Computed values

AuNi4Ho [#216] by DFT-r2SCAN -> formation energy per atom -0.39 eV atom⁻¹
Rb4AsBr3 [#4] by r²SCAN+rVV10 -> formation energy per atom -1.61 eV atom⁻¹
GaRu3Ge2 [#19] by DFT-r2SCAN -> formation energy per atom -0.28 eV atom⁻¹
LiBa2Mg2Al5N8 [P-1] by DFT-HSE06 -> formation energy per atom -1.12 eV atom⁻¹
V3NiY4O16 [#21] by r²SCAN+U -> formation energy per atom -2.83 eV atom⁻¹
Al2Zn16Mg15Si31P64 [#5] by LAK -> formation energy per atom -0.48 eV atom⁻¹
sigma-Re3W2 by DFT-r2SCAN -> formation energy per atom 0.03 eV atom⁻¹
MnZnF6 [#148] by r²SCAN+rVV10 -> formation energy per atom -2.69 eV atom⁻¹